## Al3Ga2InN6 (P3m1), (0001) biaxial strain, ε = -2.25%
PBEsol results
lattice constant a: 3.126 Å
lattice constant c: 15.84 Å
density: 5.191 g/cm³
mean distance to the nearest neighbour: 1.909 Å
shortest distance from In to its first shell of neighbours: 2.055 Å
longest distance from In to its first shell of neighbours: 2.160 Å

## BCNi2 (P2_1/m)
r2SCAN results
density of states within about 0.4 eV of the Fermi level: 0.394 states/eV per atom
energy relative to the Amm2 order: 17.88 meV/atom

## Pb4SrTe5 (R-3m), -0.8% biaxial strain in the (0001) plane
PBEsol results
hole mass (harmonic mean over directions): 0.162 m_e
energy relative to the unstrained cell: 0.811 meV/atom
mean in-plane stress, positive in tension: -0.468 GPa

## Ga5O12Tb3 garnet
r2SCAN results
net magnetic moment: 0.90 μB per atom

## C8H7BrO2 (P-1), under 2 GPa
GAM results
calculated smallest direct gap: 2.176 eV

## Co3GeNb2 (P6_3/mmc)
HSE06 results
remark: doubtful: it includes the strain energy of another functional's geometry
formation energy: 0.03 eV per atom

## HfTe (P-6m2)
HISS results
calculated band gap: 0.00 eV

## TaGe2 (Pnma)
r²SCAN+SOC results
density of states within about 0.4 eV of the Fermi level: 0.423 states/eV per atom

## SeSnTe (P1)
r²SCAN+D3(BJ) results
formation energy: -0.23 eV per atom

## AsLaO4 (I4_1/amd), (001) biaxial strain, ε = -1%
HSE06 results
calculated smallest direct gap: 6.150 eV
energy relative to the unstrained cell: 1.913 meV/atom
mean in-plane stress, positive in tension: -1.837 GPa

## Al5Co6Ta (Cmmm)
vdW-DF2 results
net magnetic moment: 0.19 μB per atom

## Al3Co4Ge (Pmmm), -3% uniaxial deformation along [001], cell otherwise fixed
PBEsol results
mean distance to the nearest neighbour: 2.389 Å
shortest distance from Al to its first shell of neighbours: 2.379 Å
longest distance from Al to its first shell of neighbours: 2.849 Å

## Ga2In2P3As (Cmm2), P1 order
HSE06 results
calculated band gap: 1.48 eV

## C6H12Se2 (P-1), under 1.5 GPa
r²SCAN+D3(BJ) results
calculated smallest direct gap: 2.025 eV

## Al2Ga3In2P7 (R3m)
PBEsol results
volume: 21.7 Å³ per atom

## AlCo8Ga4Mn3 (Pm-3m)
LDA results
density of states within about 0.4 eV of the Fermi level: 0.749 states/eV per atom
spin polarisation near the Fermi level: 53.33 %
largest spin moment on one atom: 2.589 μB

## InGa2Al3P6 (P3m1)
SOGGA11-X results
calculated smallest direct gap: 3.833 eV

## AlCo2Mn (Pm-3m)
PBEsol results
spin polarisation near the Fermi level: 70.89 %
largest spin moment on one atom: 2.466 μB
energy relative to the Fm-3m order: 44.30 meV/atom

## Cd4Cu2La3 (C2/m)
PET-MAD-S 1.6 (machine-learned potential) results
volume: 23.9 Å³ per atom

## Ag4GeS6Si (P1), +1% uniaxial deformation along [100]
HSE06 results
calculated smallest direct gap: 1.967 eV

## OP2Yb4 (I4/mmm)
MACE-MPA-0 (machine-learned potential) results
bulk modulus: 85 GPa

## Nb10Pb7 (P-31m)
PET-OMat-S (machine-learned potential) results
volume: 21.7 Å³ per atom

## BCaPb2Ru2 (P4/mmm)
PET-OMAD-S (machine-learned potential) results
remark: without LO-TO splitting
highest zone-center phonon frequency: 498 cm⁻¹

## Fe3Ni (P2/m), +2% uniaxial deformation along [100], cell otherwise fixed
LDA (VWN) results
calculated band gap: 0.00 eV